{"compound": "monoclinic Ta2YLaO8", "space_group": "P2, #3", "method": "DFT-PBE", "minimum distance from Ta to its nearest neighbors [Å]": 1.884, "maximum distance from Ta to its first-shell neighbors [Å]": 2.235}
{"compound": "monoclinic Mo2WTaSe8", "space_group": "Cm, #8", "method": "PBE+D3(BJ)", "minimum distance from Ta to its nearest neighbors [Å]": 2.565, "maximum distance from Ta to its first-shell neighbors [Å]": 2.568}
{"compound": "monoclinic TaAlSr2O6", "space_group": "C2/m, #12", "method": "DFT-PBEsol", "minimum distance from Ta to its nearest neighbors [Å]": 1.980, "maximum distance from Ta to its first-shell neighbors [Å]": 1.980}
{"compound": "monoclinic RuTaO4", "space_group": "P21/c, #14", "method": "DFT-PBEsol", "minimum distance from Ta to its nearest neighbors [Å]": 2.011, "maximum distance from Ta to its first-shell neighbors [Å]": 2.019}
{"compound": "TaMo5N6", "space_group": "C2/m", "method": "DFT-PBEsol", "minimum distance from Ta to its nearest neighbors [Å]": 2.165, "maximum distance from Ta to its first-shell neighbors [Å]": 2.176}
{"compound": "TaVMoO8", "space_group": "Cm", "method": "DFT-PBEsol", "minimum distance from Ta to its nearest neighbors [Å]": 1.862, "maximum distance from Ta to its first-shell neighbors [Å]": 2.088}
{"compound": "TaNbO5", "space_group": "C2/m", "method": "DFT-r2SCAN", "minimum distance from Ta to its nearest neighbors [Å]": 1.918, "maximum distance from Ta to its first-shell neighbors [Å]": 2.169}
{"compound": "monoclinic TaTiSi4", "space_group": "P21/m, #11", "method": "DFT (LDA)", "minimum distance from Ta to its nearest neighbors [Å]": 2.600, "maximum distance from Ta to its first-shell neighbors [Å]": 2.810}
{"compound": "Ta2Mo2S5Se3", "space_group": "Pm", "method": "PBE+D3(BJ)", "minimum distance from Ta to its nearest neighbors [Å]": 2.430, "maximum distance from Ta to its first-shell neighbors [Å]": 2.587}
{"compound": "monoclinic VTa3N4O4", "space_group": "Cm, #8", "method": "DFT-r2SCAN", "minimum distance from Ta to its nearest neighbors [Å]": 1.871, "maximum distance from Ta to its first-shell neighbors [Å]": 2.285}
{"compound": "orthorhombic Ta2O5", "space_group": "Pmmn, #59", "system": "at a pressure of 12 GPa", "method": "DFT-PBE", "remark": "doubtful", "minimum distance from Ta to its nearest neighbors [Å]": 1.884}
{"compound": "monoclinic V2TaNbO8", "space_group": "Pm, #6", "method": "DFT-PBE", "minimum distance from Ta to its nearest neighbors [Å]": 1.896, "maximum distance from Ta to its first-shell neighbors [Å]": 2.146}
{"compound": "monoclinic PtTaAs2Br2", "space_group": "Pm, #6", "method": "PBE+D3(BJ)", "minimum distance from Ta to its nearest neighbors [Å]": 2.609, "maximum distance from Ta to its first-shell neighbors [Å]": 2.865}
{"compound": "monoclinic V2NbTaO10", "space_group": "Pm, #6", "method": "DFT-PBE", "minimum distance from Ta to its nearest neighbors [Å]": 1.823, "maximum distance from Ta to its first-shell neighbors [Å]": 1.927}
{"compound": "monoclinic TaLaO4", "space_group": "P2/c, #13", "method": "DFT-PBE", "minimum distance from Ta to its nearest neighbors [Å]": 1.886, "maximum distance from Ta to its first-shell neighbors [Å]": 2.223}
{"compound": "monoclinic NbTaLa2O8", "space_group": "C2, #5", "method": "DFT-r2SCAN", "minimum distance from Ta to its nearest neighbors [Å]": 1.869, "maximum distance from Ta to its first-shell neighbors [Å]": 1.936}